Simulation summary

hybrid DFT (HSE06) gives the (11-20) surface plane of RbTlI2 [R3m, no. 160] (12.3 Å film) a calculated band gap E_g of 3.58 eV. sX-LDA gives the (100) surface plane of ordered AlP0.4Sb0.6 [Imm2, no. 44] (6.2 Å film) a calculated band gap E_g of 0.38 eV. HISS predicts that the (110) surface plane of ordered Mg0.5Zn0.5S [I-42d, no. 122] (7.8 Å film) has a calculated band gap E_g of 4.56 eV. hybrid DFT (HSE06) gives TaTi2Fe3As3 [Amm2, no. 38] a calculated band gap E_g of 0.00 eV. DFT (r2SCAN) gives the (010) surface plane of ordered Mg0.5Zn0.5O [Pmc21, no. 26] (16.8 Å film) a calculated band gap E_g of 2.13 eV. Experimentally, Mg0.5Zn0.5O (alloy) has a band gap of 4.5 eV (film, metastable solid solution). hybrid DFT (HSE06) predicts that the (100) surface of SrAg4 [I4/mmm] (8.6 Å film) has a calculated band gap E_g of 0.00 eV. hybrid DFT (HSE06) predicts that the (0001) surface plane of Cu2Ni3Ge2 [R-3m, no. 166] (12.3 Å film) has a calculated band gap E_g of 0.00 eV. OFR2 predicts that Au3ZnSn3 [R-3, no. 148] has a calculated band gap E_g of 0.00 eV.